Computed values

formula & symmetry & system & theory & remark & result \\
\hline
rhombohedral CrNbCN & R3m & - & HSE12s & - & density of electronic states g(E) within roughly 0.2 eV on either side of the Fermi level 0.133 states/eV per atom; spin polarization near EF -99.99 %; maximum site-projected spin moment 2.430 Bohr magnetons \\
tetragonal Tl4PbTe3 & I4/mcm & substitutional Sb on the Te site (10-fold site), 16.7% Sb-doped & TM & doubtful & total magnetization of the cell 0.366 Bohr magnetons; maximum site-projected spin moment 0.067 Bohr magnetons \\
tetragonal TiTaSn (001) & I4/mmm & 21.9 Å thick film & DFT (r2SCAN) & - & density of electronic states g(E) within roughly 0.2 eV on either side of the Fermi level 0.528 states/eV per atom \\
monoclinic Hf2CoAu (010) & P2_1/m & 4.2 Å thick film & DFT (r2SCAN) & - & specific surface energy 1.92 J/m^2 \\
rhombohedral Sn3Ge11 & R3m & substitutional In on the Sn site (site 2 of 3), on 1 of 9 sublattice sites & BEEF-vdW & - & density of electronic states g(E) within roughly 0.4 eV on either side of the Fermi level 0.108 states/eV per atom \\
orthorhombic TaIr5 (010) & Cmmm & 11.6 Å thick film & DFT-LDA & - & work function Φ 4.68 eV \\
Pt2AuCu & P63/mmc & - & PET-MAD-S 1.6 (machine-learned potential) & - & V/N 15.0 Å³ per atom \\
orthorhombic Fe5Ni3 & Cmmm & neutral missing Ni atom (next to 10 Fe and 2 Ni), in the nickel-rich limit, using a cell of 32 atoms & DFT (r2SCAN) & doubtful: it relaxed to a cell whose proportions differ from the given one's by over 8% & E_f 2.10 eV \\